Relaxed structures from a DFT study of O2 adsorbed on Si/Ti-terminated C54-TiSi2(131) (axes a < b < c)

They can include metastable forms and reference structures, such as a clean host or a free molecule. Learned potentials proposed many of the starting structures, and made any amorphous part.

A slab (O2Si48Ti24), relaxed in rev-vdW-DF2 with the first 36 atoms held:
74
Lattice="11.2998 0 0 -0.3276 9.7828 0 0 0 22.5" pbc="T T F"
Ti 2.534 0.134 6.02
Si -0.004 1.211 6
Si 8.731 2.317 6.04
Ti 6.192 3.394 6.02
Si 3.653 4.472 6
Si 1.088 5.578 6.04
Ti 9.849 6.655 6.02
Si 7.311 7.733 6
Si 4.746 8.839 6.04
Si 6.667 0.95 6.576
Si 4.103 2.057 6.615
Ti 1.564 3.134 6.596
Si 10.325 4.211 6.576
Si 7.76 5.317 6.615
Ti 5.221 6.395 6.596
Si 2.682 7.472 6.576
Si 0.117 8.578 6.615
Ti 8.879 9.656 6.596
Si 4.083 0.167 8.302
Si 1.518 1.274 8.342
Ti 10.279 2.351 8.322
Si 7.74 3.428 8.302
Si 5.175 4.535 8.342
Ti 2.636 5.612 8.322
Si 0.098 6.689 8.302
Si 8.832 7.796 8.342
Ti 6.294 8.873 8.322
Si 8.189 1.013 8.918
Ti 5.651 2.09 8.898
Si 3.112 3.168 8.878
Si 0.547 4.274 8.918
Ti 9.308 5.351 8.898
Si 6.769 6.428 8.878
Si 4.204 7.535 8.918
Ti 1.666 8.612 8.898
Si 10.427 9.69 8.878
Si 0.515 2.361 10.606
Si 7.852 8.896 10.591
Si 5.623 0.258 10.669
Ti 3.055 1.334 10.691
Si 9.245 3.509 10.655
Ti 6.686 4.601 10.682
Si 4.14 5.665 10.663
Si 1.622 6.783 10.693
Ti 10.353 7.847 10.656
Ti 9.718 1.041 11.218
Si 7.217 2.177 11.18
Ti 2.067 4.274 11.212
Si 10.865 5.393 11.181
Ti 5.753 7.565 11.189
Si 3.239 8.65 11.16
Si 4.598 3.273 11.321
Si 8.259 6.52 11.299
Si 0.623 9.767 11.302
Ti 7.249 0.315 12.837
Ti 10.79 3.478 12.837
Si 0.512 7.644 12.834
Si 8.332 4.498 12.869
Si 4.736 1.335 12.958
Si 1.996 2.449 13.004
Si 5.65 5.739 12.963
Si 9.365 8.97 13.01
Ti 3.084 6.93 13.105
Si 5.066 8.709 13.409
Si 11.258 1.053 13.507
Ti 6.214 3.294 13.488
Si 3.597 4.369 13.501
Si 1.04 5.286 13.517
Ti 9.784 6.435 13.49
Si 7.341 7.594 13.522
Ti 2.303 9.711 13.461
Si 8.766 2.132 13.564
O 1.451 8.112 14.14
O 3.814 8.328 14.399

A slab (O2Si48Ti24), relaxed in rev-vdW-DF2 with the first 36 atoms held:
74
Lattice="11.2998 0 0 -0.3276 9.7828 0 0 0 22.5" pbc="T T F"
Ti 2.534 0.134 6.02
Si -0.004 1.211 6
Si 8.731 2.317 6.04
Ti 6.192 3.394 6.02
Si 3.653 4.472 6
Si 1.088 5.578 6.04
Ti 9.849 6.655 6.02
Si 7.311 7.733 6
Si 4.746 8.839 6.04
Si 6.667 0.95 6.576
Si 4.103 2.057 6.615
Ti 1.564 3.134 6.596
Si 10.325 4.211 6.576
Si 7.76 5.317 6.615
Ti 5.221 6.395 6.596
Si 2.682 7.472 6.576
Si 0.117 8.578 6.615
Ti 8.879 9.656 6.596
Si 4.083 0.167 8.302
Si 1.518 1.274 8.342
Ti 10.279 2.351 8.322
Si 7.74 3.428 8.302
Si 5.175 4.535 8.342
Ti 2.636 5.612 8.322
Si 0.098 6.689 8.302
Si 8.832 7.796 8.342
Ti 6.294 8.873 8.322
Si 8.189 1.013 8.918
Ti 5.651 2.09 8.898
Si 3.112 3.168 8.878
Si 0.547 4.274 8.918
Ti 9.308 5.351 8.898
Si 6.769 6.428 8.878
Si 4.204 7.535 8.918
Ti 1.666 8.612 8.898
Si 10.427 9.69 8.878
Si 5.626 0.229 10.642
Si 0.503 2.389 10.627
Si 4.183 5.656 10.63
Si 7.861 8.907 10.604
Ti 3.05 1.328 10.712
Si 9.243 3.522 10.675
Ti 6.691 4.599 10.692
Si 1.634 6.788 10.671
Ti 10.368 7.842 10.656
Ti 5.781 7.56 11.144
Ti 9.725 1.042 11.249
Si 7.204 2.152 11.187
Ti 2.093 4.329 11.161
Si 10.895 5.397 11.166
Si 8.287 6.51 11.245
Si 0.629 9.767 11.245
Si 4.591 3.254 11.349
Si 3.297 8.685 11.25
Ti 7.16 0.22 12.847
Si 0.69 7.72 12.798
Si 1.833 2.575 12.91
Ti 10.744 3.541 12.885
Si 8.32 4.553 12.917
Ti 3.137 6.803 12.919
Si 4.806 1.19 12.965
Si 5.582 5.778 12.984
Si 9.361 8.957 12.993
Ti 9.88 6.498 13.447
Si 7.356 7.52 13.438
Si 8.648 2.143 13.523
Ti 6.204 3.305 13.482
Si 3.59 4.29 13.521
Si 1.117 5.306 13.537
Si 5.022 8.345 13.643
Ti 2.395 0.134 13.657
Si 11.06 1.18 13.718
O 3.879 0.924 14.375
O 0.869 0.352 14.687

A slab (O2Si48Ti24), relaxed in rev-vdW-DF2 with the first 36 atoms held:
74
Lattice="11.2998 0 0 -0.3276 9.7828 0 0 0 22.5" pbc="T T F"
Ti 2.534 0.134 6.02
Si -0.004 1.211 6
Si 8.731 2.317 6.04
Ti 6.192 3.394 6.02
Si 3.653 4.472 6
Si 1.088 5.578 6.04
Ti 9.849 6.655 6.02
Si 7.311 7.733 6
Si 4.746 8.839 6.04
Si 6.667 0.95 6.576
Si 4.103 2.057 6.615
Ti 1.564 3.134 6.596
Si 10.325 4.211 6.576
Si 7.76 5.317 6.615
Ti 5.221 6.395 6.596
Si 2.682 7.472 6.576
Si 0.117 8.578 6.615
Ti 8.879 9.656 6.596
Si 4.083 0.167 8.302
Si 1.518 1.274 8.342
Ti 10.279 2.351 8.322
Si 7.74 3.428 8.302
Si 5.175 4.535 8.342
Ti 2.636 5.612 8.322
Si 0.098 6.689 8.302
Si 8.832 7.796 8.342
Ti 6.294 8.873 8.322
Si 8.189 1.013 8.918
Ti 5.651 2.09 8.898
Si 3.112 3.168 8.878
Si 0.547 4.274 8.918
Ti 9.308 5.351 8.898
Si 6.769 6.428 8.878
Si 4.204 7.535 8.918
Ti 1.666 8.612 8.898
Si 10.427 9.69 8.878
Si 0.512 2.382 10.629
Si 4.176 5.649 10.627
Ti 10.372 7.833 10.626
Si 7.832 8.916 10.619
Si 5.602 0.264 10.696
Ti 3.045 1.33 10.684
Si 9.249 3.522 10.685
Ti 6.702 4.588 10.681
Si 1.619 6.779 10.677
Si 7.222 2.147 11.191
Ti 2.087 4.306 11.202
Si 10.887 5.41 11.169
Ti 5.752 7.562 11.192
Si 3.258 8.659 11.172
Ti 9.725 1.037 11.256
Si 4.609 3.256 11.285
Si 8.275 6.523 11.251
Si 0.619 9.767 11.329
Ti 7.171 0.286 12.916
Si 4.703 1.289 12.935
Si 1.965 2.475 12.948
Ti 10.787 3.598 12.887
Si 8.331 4.556 12.901
Ti 3.155 6.804 12.895
Si 0.667 7.804 12.88
Si 9.359 8.908 12.895
Si 5.634 5.738 12.958
Ti 9.874 6.512 13.448
Si 7.269 7.559 13.448
Si 11.18 1.163 13.54
Ti 6.203 3.274 13.455
Si 3.608 4.305 13.488
Si 1.126 5.383 13.541
Si 4.77 8.642 13.506
Ti 2.219 9.781 13.541
Si 8.716 2.185 13.565
O 1.571 0.21 15.118
O 0.198 0.696 15.179

A slab (O2Si48Ti24), relaxed in rev-vdW-DF2 with the first 36 atoms held:
74
Lattice="11.2998 0 0 -0.3276 9.7828 0 0 0 22.5" pbc="T T F"
Ti 2.534 0.134 6.02
Si -0.004 1.211 6
Si 8.731 2.317 6.04
Ti 6.192 3.394 6.02
Si 3.653 4.472 6
Si 1.088 5.578 6.04
Ti 9.849 6.655 6.02
Si 7.311 7.733 6
Si 4.746 8.839 6.04
Si 6.667 0.95 6.576
Si 4.103 2.057 6.615
Ti 1.564 3.134 6.596
Si 10.325 4.211 6.576
Si 7.76 5.317 6.615
Ti 5.221 6.395 6.596
Si 2.682 7.472 6.576
Si 0.117 8.578 6.615
Ti 8.879 9.656 6.596
Si 4.083 0.167 8.302
Si 1.518 1.274 8.342
Ti 10.279 2.351 8.322
Si 7.74 3.428 8.302
Si 5.175 4.535 8.342
Ti 2.636 5.612 8.322
Si 0.098 6.689 8.302
Si 8.832 7.796 8.342
Ti 6.294 8.873 8.322
Si 8.189 1.013 8.918
Ti 5.651 2.09 8.898
Si 3.112 3.168 8.878
Si 0.547 4.274 8.918
Ti 9.308 5.351 8.898
Si 6.769 6.428 8.878
Si 4.204 7.535 8.918
Ti 1.666 8.612 8.898
Si 10.427 9.69 8.878
Si 5.619 0.249 10.646
Si 0.505 2.382 10.611
Si 4.176 5.653 10.636
Si 1.637 6.75 10.636
Ti 10.351 7.822 10.636
Si 7.836 8.922 10.632
Ti 3.049 1.323 10.653
Si 9.258 3.514 10.692
Ti 6.704 4.592 10.679
Si 7.216 2.151 11.191
Ti 2.103 4.281 11.225
Si 10.89 5.38 11.202
Ti 5.746 7.588 11.18
Si 3.265 8.677 11.165
Ti 9.74 1.035 11.273
Si 4.601 3.251 11.301
Si 8.267 6.521 11.271
Si 0.621 9.761 11.253
Si 0.657 7.634 12.734
Ti 7.108 0.289 12.908
Si 4.693 1.352 12.929
Ti 10.824 3.496 12.912
Si 8.357 4.555 12.908
Ti 3.122 6.832 12.879
Si 2.009 2.49 12.985
Si 5.638 5.802 12.97
Si 9.294 8.931 12.972
Ti 6.232 3.325 13.462
Si 3.699 4.45 13.54
Ti 9.857 6.505 13.475
Si 7.247 7.595 13.485
Si 4.772 8.613 13.516
Ti 2.076 9.679 13.527
Si 11.187 1.09 13.615
Si 8.696 2.152 13.551
Si 1.135 5.302 13.59
O 3.266 1.616 14.014
O 0.889 0.139 14.591

A slab (O2Si48Ti24), relaxed in rev-vdW-DF2 with the first 36 atoms held:
74
Lattice="11.2998 0 0 -0.3276 9.7828 0 0 0 22.5" pbc="T T F"
Ti 2.534 0.134 6.02
Si -0.004 1.211 6
Si 8.731 2.317 6.04
Ti 6.192 3.394 6.02
Si 3.653 4.472 6
Si 1.088 5.578 6.04
Ti 9.849 6.655 6.02
Si 7.311 7.733 6
Si 4.746 8.839 6.04
Si 6.667 0.95 6.576
Si 4.103 2.057 6.615
Ti 1.564 3.134 6.596
Si 10.325 4.211 6.576
Si 7.76 5.317 6.615
Ti 5.221 6.395 6.596
Si 2.682 7.472 6.576
Si 0.117 8.578 6.615
Ti 8.879 9.656 6.596
Si 4.083 0.167 8.302
Si 1.518 1.274 8.342
Ti 10.279 2.351 8.322
Si 7.74 3.428 8.302
Si 5.175 4.535 8.342
Ti 2.636 5.612 8.322
Si 0.098 6.689 8.302
Si 8.832 7.796 8.342
Ti 6.294 8.873 8.322
Si 8.189 1.013 8.918
Ti 5.651 2.09 8.898
Si 3.112 3.168 8.878
Si 0.547 4.274 8.918
Ti 9.308 5.351 8.898
Si 6.769 6.428 8.878
Si 4.204 7.535 8.918
Ti 1.666 8.612 8.898
Si 10.427 9.69 8.878
Si 0.516 2.397 10.619
Si 4.182 5.667 10.622
Si 7.832 8.902 10.616
Si 5.598 0.253 10.678
Ti 3.042 1.332 10.671
Si 9.27 3.511 10.669
Ti 6.701 4.564 10.676
Si 1.607 6.771 10.663
Ti 10.364 7.845 10.652
Ti 9.743 1.041 11.193
Si 7.243 2.134 11.197
Ti 2.088 4.309 11.205
Si 10.88 5.411 11.181
Si 8.282 6.496 11.23
Si 3.202 8.662 11.178
Si 0.939 0.009 11.277
Si 4.596 3.279 11.264
Ti 5.722 7.588 11.379
Si 4.607 1.296 12.805
Ti 10.802 3.552 12.875
Si 8.326 4.528 12.924
Ti 3.132 6.784 12.885
Si 0.684 7.796 12.874
Si 9.378 8.992 12.928
Ti 7.144 0.306 13.032
Si 1.989 2.484 12.968
Si 5.591 5.624 12.981
Si 7.415 7.402 13.344
Ti 2.491 0.01 13.439
Ti 9.86 6.516 13.446
Si -0.021 1.081 13.486
Si 8.807 2.131 13.496
Ti 6.216 3.203 13.477
Si 3.565 4.309 13.547
Si 1.103 5.367 13.531
Si 4.56 8.708 13.662
O 6.759 0.28 14.902
O 5.338 9.049 15.16
